When CuHg2AlS4 (#82) is calculated with r2SCAN, the volume is 22 Å³/atom.
We ran r2SCAN on Sc2Pd2Ga3 (#12) and found that its volume is 17 Å³/atom.
We ran r2SCAN on La2Cu6P5 (#139) and found that its volume is 16 Å³/atom.
We ran r2SCAN+rVV10 on BPBr6 (#62) and found that its volume is 29 Å³/atom.
We ran r2SCAN on La3TlC (#221) and found that its volume is 29 Å³/atom.
When CaBiGaO5 (C2/c) is calculated with r2SCAN, the volume is 14 Å³/atom.
We ran r2SCAN on Hf3PtAl3Si2 (#189) and found that its volume is 17 Å³/atom.
When Ta2TeSe2 (#11) is calculated with r2SCAN, the volume is 22 Å³/atom.